When V_Zn^0 (site 2 of 2) in Hg2Zn2SeTe3 (space group P3m1) (32-atom cell, from the pure elements) is calculated with r²SCAN, the formation energy is 2.4 eV.
When V_S^0 (site 2 of 4) in LiMoS2 (space group P-1) (32-atom cell, from the pure elements) is calculated with HSE06 (remark: doubtful: it includes the strain energy of another functional's geometry), the formation energy is 4.2 eV.
We ran r²SCAN on B_i^0 in Ti5Si3 (space group I4/mcm) (32-atom cell, Si-rich) and found that its formation energy is 0.6 eV.
We ran LDA on V_S^0 (site 2 of 2) in SnSTe (space group R3m) (24-atom cell, from the pure elements) (remark: doubtful: it includes the strain energy of another functional's geometry) and found that its formation energy is 1.2 eV.
When C_i^0 in Nb10Si6C (space group P-31m) (34-atom cell, from the pure elements) is calculated with r2SCAN+SOC, the formation energy is -0.4 eV.
We ran BEEF-vdW on a neutral O interstitial in Pd6AgSb (space group P4/mmm) (32-atom cell, from the pure elements) (remark: doubtful: it includes the strain energy of another functional's geometry) and found that its formation energy is 1.3 eV.
We ran LDA on a neutral Rh-on-Zr antisite in Zr3IrRhAuZn3 (space group P3) (27-atom cell, from the pure elements) (remark: doubtful: it includes the strain energy of another functional's geometry) and found that its formation energy is 2.0 eV.
When a neutral Au vacancy in SrAuBi (space group P63/mmc) (24-atom cell, from the pure elements) is calculated with HSE06 (remark: doubtful: it includes the strain energy of another functional's geometry), the formation energy is 0.5 eV.
We ran r²SCAN on V_In^0 in Mg2CuInSe4 (space group Cm) (32-atom cell, from the pure elements) and found that its formation energy is 3.3 eV.
When H_i^0 in Ba5Mg4In4 (space group P-1) (26-atom cell, from the pure elements) is calculated with MACE-MPA-0 (machine-learned potential), the formation energy is -0.7 eV.
When Rh_i^0 in Y6RhTe2 (space group P31m) (27-atom cell, from the pure elements) is calculated with PBEsol, the formation energy is 0.3 eV.
We ran SevenNet-0 (machine-learned potential) on C_i^0 in Ti6CO2 (space group Pnnm) (36-atom cell, from the pure elements) (remark: doubtful: a label or description may not fit the structure that was computed) and found that its formation energy is -1.9 eV.